Computed values

* CuNa4NiS4 in I222: r2SCAN formation energy per atom -0.92 eV per atom